Rh(acac)2* + O* → Rh(acac)* + CH3C(O)2CHC(CH3)O* on Rh(100), acac: acetylacetonate by optB88-vdW//rev-vdW-DF2 (remark: this method puts whole depositions too far uphill) => reaction energy (each species adsorbed separately) 0.48 eV
Ir atom inserted into amorphous Na2Si2O5, charge +2, mean over cells by DD-PBE0 on r²SCAN geometries (remark: not checked against measurements; a learned potential made the glass; an electronic state is unsure; a lower path may be missing) => barrier to migrate 10 Å from its lowest site 3.39 eV